DFT results

Sc4TaRu5 (space group P4/mmm), (105) surface by r2SCAN+rVV10 -> work function 4.24 eV